Calculated properties

Compound & System & Functional & Breaking tin–carbon bond distance [Å] & Sn-C Mayer bond order (breaking bond) & Breaking hydrogen–bromine bond distance [Å] & H-Br Mayer bond order (breaking bond) & Length of the forming Sn–Br bond [Å] & Mayer bond order of the forming Sn-Br bond \\
\hline
first-order saddle point on the gas-phase protolysis pathway from Sn(CH₃)₄ + HBr to Sn(CH₃)₃Br + CH₄ & singlet pathway & ωB97X-D3(BJ) & 2.31 & 0.65 & 1.75 & 0.51 & 3.24 & 0.21 \\